First-principles data

GdBCO (gadolinium barium copper oxide) was studied in DFT-r2SCAN, where its mass density equals 7.04 g/cm3, its energy relative to competing phases equals 1 meV atom⁻¹, its E_coh per atom equals 5.08 eV/atom and its N(EF) equals 0.20 per eV per atom.
Within DFT-r2SCAN, SnCo [#191] is found to have a mass density of 8.85 g/cm3 and a N(EF) of 0.355 per eV per atom.
PdTlBr₃ [#55] was studied in r2SCAN+rVV10, where its mass density equals 6.68 g/cm3 and its E_coh per atom equals 2.87 eV/atom.
Within DFT-r2SCAN, Rh₂KGe₂ [#139] is found to have a mass density of 6.36 g/cm3, an E_coh per atom of 4.40 eV/atom and a N(EF) of 0.35 per eV per atom.
Within r2SCAN+rVV10, covellite CuS [P63/mmc] is found to have a mass density of 4.80 g/cm3, an energy relative to competing phases of 8 meV atom⁻¹, an E_coh per atom of 3.89 eV/atom and a N(EF) of 0.27 per eV per atom. When it is measured, the density is 4.76 g/cm³ (hexagonal, 298 K) and the cohesive energy is 670.2 kJ/mol (standard enthalpy of atomisation at 298 K).
Be₂Zr [#191] was studied in DFT-r2SCAN, where its mass density equals 4.43 g/cm3, its energy relative to competing phases equals 23 meV atom⁻¹, its E_coh per atom equals 4.62 eV/atom and its N(EF) equals 0.56 per eV per atom. As measured, it has a density of 4.429 g/cm³ (X-ray density).
LiBe2FeO4 [I212121] was studied in r2SCAN+U, where its mass density equals 3.35 g/cm3 and its energy relative to competing phases equals 139 meV atom⁻¹.
BeLu₂B₂C₂ [#65] was studied in DFT-r2SCAN, where its mass density equals 8.06 g/cm3, its energy relative to competing phases equals 72 meV atom⁻¹, its E_coh per atom equals 6.25 eV/atom and its N(EF) equals 0.27 per eV per atom.
ThCaSe₃ [#148] was studied in rev-vdW-DF2, where its mass density equals 5.45 g/cm3 and its energy relative to competing phases equals 120 meV atom⁻¹.
Within r2SCAN+U, Rb3VNF5 [I4/m] is found to have a mass density of 3.57 g/cm3 and an energy relative to competing phases of 87 meV atom⁻¹.
Li3AlN2 [Pn-3m] was studied in DFT-r2SCAN, where its mass density equals 2.51 g/cm3 and its E_coh per atom equals 3.76 eV/atom. Measurements on Li3AlN2 (cubic, Ia-3) find a density of 2.33 g/cm³ (experimental).
PdNiTl₂F₆ [#123] was studied in r2SCAN+U, where its mass density equals 7.71 g/cm3 and its energy relative to competing phases equals 8 meV atom⁻¹.
Within DFT-r2SCAN, Rb₃SbAs₆ [#160] is found to have a mass density of 3.51 g/cm3 and an E_coh per atom of 2.58 eV/atom.
Within DFT-PBE, MoIr2Zn [P-6m2] (no spin) is found to have a mass density of 15.45 g/cm3, an E_coh per atom of 5.78 eV/atom and a N(EF) of 0.53 per eV per atom.
Ni₄Cu₃CaO₁₂ [#204] was studied in DFT-r2SCAN, where its mass density equals 6.04 g/cm3, its E_coh per atom equals 4.47 eV/atom and its N(EF) equals 0.144 per eV per atom.
Within DFT-r2SCAN, AlKSiS₄ [#23] is found to have a mass density of 2.02 g/cm3, an energy relative to competing phases of -46 meV atom⁻¹ and an E_coh per atom of 4.23 eV/atom.